{"formula": "Sr2MgRuO6", "sg": "R-3, #148", "xc": "HSE06", "theoretical electronic band gap [eV]": 0.52}
{"formula": "Ba2Mg5In3", "sg": "P-4m2, #115", "xc": "r²SCAN", "formation energy per atom [eV atom⁻¹]": -0.26}
{"formula": "Ti2VO4", "sg": "Fdd2, #43", "xc": "r2SCAN+U shifted to the HSE06 gap", "refractive index n_a at 589 nm": 2.95, "refractive index n along [010] at λ = 589 nm": 2.73, "refractive index n_c at 589 nm": 2.87}
{"formula": "BaNiRuAs2", "sg": "I-4m2", "xc": "r²SCAN", "remark": "metallic, and in good metals electrons carry most of the heat", "K/G": 2.19, "longitudinal elastic wave velocity (v_l) [km s⁻¹]": 4.05, "transverse acoustic velocity [km s⁻¹]": 2.16, "v_m [km s⁻¹]": 2.41, "Debye temperature θ_D [K]": 261, "minimum lattice thermal conductivity κ_min [W m⁻¹ K⁻¹]": 0.62}